First-principles data

| Compound | Space group | Theory | Volume [Å³ per atom] |
|---|---|---|---|
| Pb4P | I4/mmm, no. 139 | PBE | 29 |
| PbCdTe2 | Cm, no. 8 | r2SCAN+rVV10 | 34 |